With ωB97M-V//r²SCAN+rVV10, we obtain for a full inhibitor layer of butanoic acid (bound by nPrCOOH + OH* → C4H7O2* + H2O) on amorphous SiO2 with 4.1 OH per nm² (1.45 nm² cell, 3.4 molecules per nm²) (remark: r2SCAN+rVV10 missed its lab check on layers' densities and losses; one patch of a glass that a learned potential made; the slab has a lower form) an average energy change of the reaction per molecule of -0.09 eV and a ΔE<sub>rxn</sub> for re-adsorbing the most weakly bound molecule of -0.08 eV.
With optB88-vdW//r²SCAN+rVV10, we obtain for a full inhibitor layer of phenylphosphonic acid (bound by PhPO3H2 + OH* → PC6H5O3* + H* + H2O) on OH-terminated amorphous HfO<sub>2</sub> (6.7 OH nm⁻²) (1.19 nm² cell, 3.3 molecules per nm²) (remark: r2SCAN+rVV10 missed its lab check on layers' densities and losses; one patch of a glass that a learned potential made; the first product reacted further) an average energy change of the reaction per molecule of -1.73 eV and a ΔE<sub>rxn</sub> for re-adsorbing the most weakly bound molecule of -1.16 eV.
Calculations on a full inhibitor layer of 1-octanethiol (bound by OctSH → C8H17S* + ½ H2) on bare Cu(111) (1.48 nm² cell, 6.1 molecules per nm²) with optB88-vdW//r²SCAN+rVV10 (remark: r2SCAN+rVV10 missed its lab check on layers' densities and losses) yield an average energy change of the reaction per molecule of -1.85 eV and a ΔE<sub>rxn</sub> for re-adsorbing the most weakly bound molecule of -2.53 eV.